Simulation summary

According to DFT (PBEsol), TiGe [Pnma, No. 62] has a magnetic moment of 0.0 μB/atom.

According to HSEsol, Al3TeSeS [P-1, No. 2] has a calculated band gap of 2.0 eV.

At the r²SCAN+rVV10 level, the Zn4CdTe5 (11-20) surface [P3m1, No. 156] shows an ionization potential of 5.5 eV.

According to r2SCAN meta-GGA, Sc6BaTe8 [P2/m, No. 10] has a density of 5.23 g/cm³, an energy above competing phases of 76 meV/atom, a cohesive energy of 4.40 eV/atom and a states at Fermi level of 0.60 per eV per atom.

According to r2SCAN meta-GGA, Sc2Co3Si [P63/mmc] has a density of 5.90 g/cm³, an energy above competing phases of 14 meV/atom, a cohesive energy of 4.98 eV/atom and a states at Fermi level of 0.68 per eV per atom.

At the r2SCAN meta-GGA level, the Sn3Ti (111) surface [P4_2/mnm, No. 136] shows an adsorption energy of whole NH3 in r2SCAN of -1.28 eV.

According to r2SCAN meta-GGA, NbZr6GdO16 [P1, No. 1] has a volume of 12 Å³/atom.

According to HSE06 hybrid DFT, Zr16Pb15TeO48 [Cm, No. 8] has a formation energy of -2.5 eV/atom.

According to r2SCAN meta-GGA, the (011) surface of Sm3SbO7 [Cmcm] has a surface energy of 1.0 J/m2.

According to r2SCAN meta-GGA, SnNi2Co2Mn2Ge [P-4m2, No. 115] has a largest atomic moment of 3.80 μB, a magnetisation of 1.34 T, a size of the spin polarisation at Fermi level of 32 % and a lead of parallel spins over the best other order of 97 meV per magnetic atom.

At the r2SCAN meta-GGA level, Ag8Sb6O19 [I23, No. 197] shows a formation energy of -1.0 eV/atom.

According to r²SCAN+rVV10, Th8GdPb6NaCl48 [P-3, No. 147] (remark: the magnetic order is undecided) has a largest atomic moment of 6.95 μB, a magnetisation of 0.04 T and a lead of parallel spins over the best other order of 0.0 meV per magnetic atom.